Calculated properties

| compound | symmetry | system | functional | density of states within about 0.4 eV of the Fermi level [states/eV per atom] |
|---|---|---|---|---|
| Mg1 Pd2 Zr1 | No. 123 | neutral vacancy on the palladium sublattice, 32-site supercell | GGA-PBEsol | 0.761 |
| gamma-Nb₄N₃ | No. 139 | lead on the niobium site (5-fold site), 25% Pb doping | WC | 0.363 |